L10 ZnPt, species: O2 by DFT-r2SCAN → energy release (−ΔE) on reactive uptake of O2 4.21 eV per molecule, first-step O2 uptake by mass 4.1 %
Hf2CS MAX phase, species: O2 by DFT-r2SCAN → energy release (−ΔE) on reactive uptake of O2 9.51 eV per molecule, first-step O2 uptake by mass 2.0 %